{"compound": "Si(111), with one H on each top Si atom", "system": "etch step (*Si)SiI3 + I(g) → *Si• + SiI4(g) (I• breaking the last Si-Si back bond; once the site has reacted with 2 HI), 1.15 nm² cell", "method": "rev-vdW-DF2//r²SCAN+rVV10", "remark": "not checked against measurements; its electronic state is in doubt; other bonds change too; the path was followed in a higher electronic state", "energy to desorb the gaseous product [eV]": 0.46}
{"compound": "α-SiO2 (quartz) (10-10) with 7.6 vicinal Si–OH per nm²", "system": "etch step (*O)2SiF2 + HF(g) + HF(g) → (*O)SiF3 + *OH + HF(g) (HF breaking the Si-O back bond, with a second HF as the proton's relay; once the site has reacted with 1 HF), supercell cross-section 1.31 nm²", "method": "RPBE//r²SCAN+rVV10", "remark": "not checked against measurements; a better way to the gas may need less", "E_des of the gaseous product [eV]": -0.10}
{"compound": "adsorbate-free rutile-type TiO2(110)", "system": "etch step *Ti + *OH + HF(g) → *Ti-F + H2O(g) (HF turning OH into H2O; once the site has reacted with 1 HF), 1.15 nm^2 surface supercell", "method": "RPBE//r²SCAN+rVV10", "remark": "not checked against measurements; a better way to the gas may need less; sensitive to the slab's thickness", "energy to desorb the gaseous product [eV]": 0.74}
{"compound": "bare tetragonal W2N(001), of the β-Mo2N type", "system": "etch step *W + *NH2 + HF(g) → *W-F + NH3(g) (HF turning NH2 into NH3; once the site has reacted with 2 HF), 1.46 nm^2 surface supercell", "method": "r²SCAN+rVV10", "remark": "not checked against measurements; a better way to the gas may need less; the surface is metastable, as it has a lower form", "energy to desorb the gaseous product [eV]": 1.96}